Calculated properties

## Ag4Sc in No. 87
DFT-r2SCAN results
R at λ = 450 nm: 49 %
R at λ = 550 nm: 57 %
R at λ = 633 nm: 59 %
R at λ = 650 nm: 60 %

## Zn3Rh2Sr in No. 63
DFT-r2SCAN results
R at λ = 450 nm: 47 %
R at λ = 550 nm: 55 %
R at λ = 633 nm: 57 %
R at λ = 650 nm: 57 %

## ZrHf2Sb in No. 63
DFT-r2SCAN results
R at λ = 450 nm: 44 %
R at λ = 550 nm: 46 %
R at λ = 633 nm: 52 %
R at λ = 650 nm: 53 %

## Au2AgCa2 in No. 71
DFT-r2SCAN results
R at λ = 450 nm: 52 %
R at λ = 550 nm: 63 %
R at λ = 633 nm: 69 %
R at λ = 650 nm: 70 %

## LaRhCuZn in R3m
DFT-r2SCAN results
R at λ = 450 nm: 55 %
R at λ = 550 nm: 56 %
R at λ = 633 nm: 58 %
R at λ = 650 nm: 57 %

## RuSc6Sb2 in No. 189
DFT-r2SCAN results
R at λ = 450 nm: 44 %
R at λ = 550 nm: 36 %
R at λ = 633 nm: 39 %
R at λ = 650 nm: 41 %

## AuMg3Ba in No. 11
DFT-r2SCAN results
R at λ = 450 nm: 67 %
R at λ = 550 nm: 69 %
R at λ = 633 nm: 71 %
R at λ = 650 nm: 71 %

## Sc4NiC2Bi in P-6m2
DFT-r2SCAN results
R at λ = 450 nm: 43 %
R at λ = 550 nm: 50 %
R at λ = 633 nm: 47 %
R at λ = 650 nm: 48 %